Calculated properties

Q: What does r2SCAN give for the (01-12) surface of Zr3WRe5 (R-3m, rhombohedral)?
A: The surface energy σ is 2.99 J/m^2.